{"compound": "CoInAgCu2", "space_group": "Cmcm", "method": "PBEsol", "mean In–neighbor distance (12 nearest neighbors) [Å]": 2.877}
{"compound": "In₃Ag₅", "space_group": "Amm2", "method": "r2SCAN", "mean In–neighbor distance (12 nearest neighbors) [Å]": 3.022}
{"compound": "Ni₃Ag₆InSb", "space_group": "Cm", "method": "PBEsol", "mean In–neighbor distance (12 nearest neighbors) [Å]": 2.818, "mean Sb–neighbor distance (12 nearest neighbors) [Å]": 2.836}
{"compound": "Au₄Ag₃In₂", "space_group": "C2/m", "method": "r2SCAN", "mean In–neighbor distance (12 nearest neighbors) [Å]": 2.963}
{"compound": "Ti₄InAg₅Al₆", "space_group": "Fmmm", "method": "r2SCAN", "mean In–neighbor distance (12 nearest neighbors) [Å]": 2.898}